Formula  System  Functional  Remark  EIS − [E(neutral passivated site) + E(HF, gas)] [eV]  Energy of the activated complex (ref. charge-neutral passivated site alone and free HF) [eV]  Product-state energy referenced to the isolated neutral passivated defect and gaseous HF [eV]  Reaction energy for infinitely separated reactants and products [eV]
Si_2O≡Si dangling bond near the Si(001)/HfSiO4 interface  0.7 Å into the Si from interface 1, the upper (001) face of Si against HfSiO4, total charge 0, reaction: Si-H + HF → Si-F + H2  r2SCAN+rVV10  one path at one site in one model; not checked against measurements  -0.19  0.27  -1.17  -1.32
a Si dangling bond (backed by two Si and one O) near the interface of HfO2 on Si(001)  0.6 Å into the Si from interface 2, the lower (001) face of Si against HfO2, total charge 0, reaction: Si-H + HF → Si-F + H2  r²SCAN  one path at one site in one model; not checked against measurements  -0.10  1.02  -1.36  -1.38